DFT results

amorphous HfO2 with 6.7 OH groups/nm², surface Hf atom (bonded to 5 O; 3.1 Å below the adsorbate-free surface's top heavy atom) beside reacted SiH2 (turned into H3OSi (with OH from the slab, on O)), coverage 0.84 per nm² | r2SCAN ΔSCF on r2SCAN+rVV10 geometries (remark: its lab check passed, but had no case like this; one small patch, and a learned potential made the glass; other products may be lower; less sure, as electrons probably drifted into a level that the hole pulls down; less sure for a transition metal in a compound) | Hf 4f7/2 BE shift from the substrate signal: -0.33 eV | final-state contribution to the Hf 4f7/2 core-level shift relative to the substrate peak: -0.42 eV
clean p(2×2)-reconstructed Si(100) surface with asymmetric dimers, band of the Hf-Cl stretch of Cl bonded to Hf (mixed with the motion of the slab's own bonds; the lower in wavenumber of 2 such; 2 modes per cell) at the reacting site after the step HfCl4 → HfCl3* + Cl*, 1.2 nm² cell | DFT-PBEsol (remark: the product may have lower forms; less sure, as it couples to atoms that were held) | intensity-weighted centroid of the harmonic frequencies: 330 cm⁻¹
NbP (niobium phosphide) (space group I4_1md), unsupported nanowire of diameter 1.58 nm with its axis along [110], made, 58 atoms per repeat, as Nb29P29 | RPBE on rescaled r2SCAN geometries (remark: partly reconstructed from the ideal cut; functionals differ widely on its moments) | largest atomic moment, m_max: 0.78 Bohr magnetons | minimum local magnetic moment (negative if antiparallel to the largest): -0.03 Bohr magnetons | net magnetic moment per 58-atom cell (sum of atomic moments): 2.35 Bohr magnetons
the reaction H2* + Br* → HBr* + H* on Mo(321) precovered with 7.2 Br per nm², 1.11 nm² cell | RPBE//rev-vdW-DF2 (remark: the barrier may be too high, as the path starts above the reactants' lowest state; the layer rearranges into a higher form than its reference, and a lower one may exist; only an estimate, as no saddle converged) | barrier height from the separately adsorbed reactants: 2.64 eV | reverse barrier height, E_b,rev, from products at infinite separation on the surface: 1.93 eV